{"formula": "Zn0.3125Cd0.6875S0.625Te0.375/GaSb heterostructure, coherently strained to (110)-oriented GaSb", "xc": "HSE06 + SOC", "remark": "the hole barrier from the first layer into the second missed its lab check", "valence band offset of Zn0.3125Cd0.6875S0.625Te0.375 with respect to GaSb [eV]": -1.183, "computed energy gap of Zn0.3125Cd0.6875S0.625Te0.375 [eV]": 1.320}
{"formula": "MgAg4Au", "sg": "C2/m", "xc": "r²SCAN", "principal EFG component V_zz at the Au site [×10²¹ V/m²]": 6.97, "η_Q(Au)": 0.10}
{"formula": "CuHg2BSe4", "sg": "I-4", "xc": "HSE06 + SOC", "n_i(300 K) [per cm³]": 1.4e+13, "n_i(600 K) [per cm³]": 2.4e+16, "n_i(900 K) [per cm³]": 4.2e+17}
{"formula": "BiClTe/GeBi2Te4 vdW heterojunction", "xc": "r²SCAN+rVV10 with HSE06 band edges", "conduction band offset of BiClTe with respect to GeBi2Te4 [eV]": 0.233}
{"formula": "Ba2IrAu", "sg": "P21/m", "xc": "r²SCAN", "principal EFG component V_zz at the Ir site [×10²¹ V/m²]": 7.42, "η_Q(Ir)": 0.15, "size of the Ir NMR quadrupolar coupling C_Q [MHz]": 146, "position of the highest-frequency peak in the iridium NQR spectrum [MHz]": 73.4, "principal EFG component V_zz at the Au site [×10²¹ V/m²]": 15.7, "η_Q(Au)": 0.34}
{"formula": "YAuSb", "sg": "P3m1", "xc": "r²SCAN+rVV10", "principal EFG component V_zz at the Au site [×10²¹ V/m²]": 11.1, "η_Q(Au)": 0.00, "size of the Au NMR quadrupolar coupling C_Q [MHz]": 146, "position of the highest-frequency peak in the gold NQR spectrum [MHz]": 73.2}
{"formula": "Zn/GaAs (001) metal-semiconductor junction", "xc": "r²SCAN", "energy per unit interface area [J/m^2]": 0.45}
{"formula": "Mg2Al2Se5", "sg": "P-3m1", "xc": "HSE06 + SOC", "thermoelectric power of the undoped crystal at 900 K [uV/K]": -872}
{"formula": "Ba4InGe3", "sg": "Pmm2", "xc": "r²SCAN", "principal EFG component V_zz at the In site [×10²¹ V/m²]": -5.55, "η_Q(In)": 0.38, "size of the In NMR quadrupolar coupling C_Q [MHz]": 104, "position of the highest-frequency peak in the indium NQR spectrum [MHz]": 17.1}
{"formula": "MgIr2Ge", "sg": "P4/mmm", "case": "193Ir nuclear gamma resonance (NGR) spectrum", "xc": "r²SCAN", "Mössbauer quadrupole splitting of iridium [mm/s]": 2.35, "principal EFG component V_zz at the Ir site [×10²¹ V/m²]": 14.1, "η_Q(Ir)": 0.71}
{"formula": "zinc-blende GaSb", "sg": "F-43m", "xc": "revTPSS", "unit-cell parameter a [angstrom]": 6.129, "experiment": "a = 6.096 Å (zincblende, 298 K)"}
{"formula": "Sr3Al3Ge2SbO14", "sg": "P321", "case": "As on the Ge site, in the growth that favours it most", "xc": "r²SCAN with HSE06 band edges", "formation energy ΔE_f with the Fermi level at the center of the bandgap [eV]": -0.03}
{"formula": "YSe2", "sg": "P21/c", "xc": "r²SCAN + SOC", "remark": "The undoped crystal's own electrons and holes change the coefficient by 10 μV/K or more up to 10¹⁹ per cm³ at 600 K and up to 10¹⁹ at 900 K, and the second set's often at heavier doping and lower temperature too. Those values hang on the gap, and on giving electrons and holes the same relaxation time. r2SCAN usually makes a gap too narrow. HSE06 gives these bands a gap of 0.54 eV", "electrical conductivity per relaxation time σ/τ of the undoped material in its most conductive direction at 300 K [×10¹⁸ per Ω m s]": 0.038}
{"formula": "LiSrVF6", "sg": "P312", "xc": "r²SCAN + SOC", "magneto-crystalline anisotropy energy density K_MCA [MJ/m³]": -0.20, "anisotropy energy E_ani [meV per magnetic atom]": -0.15}
{"formula": "monoclinic HfO2", "sg": "P21/c", "case": "Sn on the Hf site, in the growth that favours it most", "xc": "r²SCAN with HSE06 band edges", "remark": "further charges may be stable", "formation energy at the VBM for charge state 0 [eV]": 0.54, "formation energy at the VBM for charge state -1 [eV]": 5.23, "formation energy at the VBM for charge state -2 [eV]": 9.51}
{"formula": "δ-WO3", "case": "S on the O site, site 2i at 0.22 0.03 1.01", "xc": "r²SCAN with HSE06 band edges", "ε(+3/+2) − E_v [eV]": 2.12, "E_c − ε(+3/+2) [eV]": 0.85}
{"formula": "Sc2NiIr5B2", "sg": "P4/mbm", "xc": "r²SCAN", "η_Q(B)": 0.00}
{"formula": "Sc12ZnAl3", "sg": "P4/mmm", "xc": "r²SCAN", "Curie temperature (Tc) [K]": 194, "asymptotic Curie temperature [K]": 276}
{"formula": "Pm-3m NiAl(110) on I-42d SiO2(100)", "xc": "r²SCAN+rVV10", "remark": "this method failed a lab check: work of separation", "interfacial work of separation [J/m^2]": 1.33}
{"formula": "CaAuZn11", "sg": "C2/m", "xc": "r²SCAN", "principal EFG component V_zz at the Au site [×10²¹ V/m²]": -2.90, "η_Q(Au)": 0.35}
{"formula": "TaIrSi", "sg": "Pnma", "xc": "r²SCAN", "minimum principal-axis bare plasma energy ħω_p,min [eV]": 1.69}
{"formula": "Sn3(PO4)2", "sg": "P21/c", "xc": "r²SCAN", "dimensionless Fröhlich hole–phonon coupling constant": 3.97, "hole polaron stabilization energy [meV]": 198, "h⁺ polaron eff. mass [m₀]": 4.3}
{"formula": "BaLaCuSeS2", "sg": "Cmcm", "case": "mobile holes (h⁺)", "xc": "HSE06 + SOC", "maximum S²σ/τ at 300 K [×10¹⁰ W/(m K² s)]": 7.3, "maximum S²σ/τ at 600 K [×10¹⁰ W/(m K² s)]": 19, "maximum S²σ/τ at 900 K [×10¹⁰ W/(m K² s)]": 28}
{"formula": "Ti2NbAuN", "sg": "P4/mmm", "case": "197Au nuclear gamma resonance (NGR) spectrum", "xc": "r²SCAN", "Mössbauer quadrupole splitting of gold [mm/s]": 0.81, "principal EFG component V_zz at the Au site [×10²¹ V/m²]": 7.63, "η_Q(Au)": 0.00}